{"formula": "K3SeO4F", "sg": "P-43m", "case": "on the lattice of K3TeO4F", "xc": "TASK", "average electron effective mass [mₑ]": 1.43}
{"formula": "rhombohedral La2SnBr2", "sg": "R-3m", "xc": "r2SCAN+rVV10", "average electron effective mass [mₑ]": 0.37}
{"formula": "triclinic C10HgMn2O10", "sg": "P-1", "case": "at a pressure of 3 GPa", "xc": "rVV10", "average electron effective mass [mₑ]": 2.26}
{"formula": "monoclinic In4GaP3As2", "sg": "Cm", "xc": "DFT-PBEsol", "remark": "doubtful: the gap is so narrow that the bands may be inverted", "average electron effective mass [mₑ]": 0.02}
{"formula": "orthorhombic PbHg2SSe2", "sg": "Cmc2_1", "xc": "mBEEF", "average electron effective mass [mₑ]": 2.02}
{"formula": "36H-silicon carbide", "case": "under +6.75% shear between [0001] and [11-20]", "lab value": "unstrained SiC (phase not stated): electron mass = 0.6 m_e (mean value)", "xc": "DFT (r2SCAN)", "average electron effective mass [mₑ]": 0.55}
{"formula": "trigonal CsKTeSe", "sg": "P3m1", "case": "uniaxially strained by -1.2% along [11-20]", "xc": "WC", "average electron effective mass [mₑ]": 0.37}
{"formula": "C7H8N4S", "sg": "P21", "case": "at 2 GPa", "xc": "TM", "average electron effective mass [mₑ]": 5.72}
{"formula": "trigonal ordered Ga0.5Al0.5P", "sg": "P3m1", "xc": "DFT (LDA)", "remark": "doubtful", "average electron effective mass [mₑ]": 0.18}
{"formula": "triclinic C8H12P4", "sg": "P-1", "xc": "rVV10", "average electron effective mass [mₑ]": 1.65}
{"formula": "monoclinic C10H6Tl2F4N4", "sg": "C2/m", "xc": "PBEsol+D3", "average electron effective mass [mₑ]": 2.93}
{"formula": "triclinic C6Al2Cl10N2S4", "sg": "P-1", "xc": "DFT (LDA)", "remark": "doubtful", "average electron effective mass [mₑ]": 1.81}
{"formula": "rhombohedral boron nitride", "xc": "hybrid DFT (HSE06)", "average electron effective mass [mₑ]": 0.48}
{"formula": "KTlCdSnSe4", "sg": "I222", "xc": "OFR2", "remark": "doubtful", "average electron effective mass [mₑ]": 0.48}
{"formula": "monoclinic NaO2Br", "sg": "C2/c", "xc": "hybrid DFT (HSE06)", "average electron effective mass [mₑ]": 0.72}
{"formula": "monoclinic BaSr2Mg3O6", "sg": "C2", "case": "under +4.5% shear between [100] and [010]", "xc": "HSE12s", "average electron effective mass [mₑ]": 0.43}
{"formula": "Mg2CdZnO4", "sg": "P3m1", "case": "-1.2% biaxial strain in the (0001) plane", "xc": "rSCAN", "average electron effective mass [mₑ]": 0.30}
{"formula": "orthorhombic MgHgZnTe3", "sg": "Imm2", "xc": "vdW-DF-C09", "average electron effective mass [mₑ]": 0.07}
{"formula": "orthorhombic SrCa2MoN4", "sg": "Pmn2_1", "xc": "DFT (r2SCAN)", "remark": "doubtful", "average electron effective mass [mₑ]": 1.39}
{"formula": "rhombohedral Ba2MgN6Ge6O6", "sg": "R-3", "xc": "mBJ", "average electron effective mass [mₑ]": 0.53}
{"formula": "Ca4MgTe5", "sg": "R-3m", "xc": "DFT-PBEsol", "average electron effective mass [mₑ]": 0.36}
{"formula": "C13H10N4Te5", "sg": "C2", "xc": "r2SCAN+D3(BJ)", "remark": "doubtful", "average electron effective mass [mₑ]": 3.79}
{"formula": "SrSnO3", "sg": "Imma", "case": "+2% biaxial strain in the (100) plane, other dimensions held", "xc": "mBJ", "average electron effective mass [mₑ]": 0.35}
{"formula": "Au2N4TeSe", "sg": "P-1", "case": "P-1 order with 100% unlike pairs", "xc": "rev-vdW-DF2", "remark": "doubtful", "average electron effective mass [mₑ]": 0.82}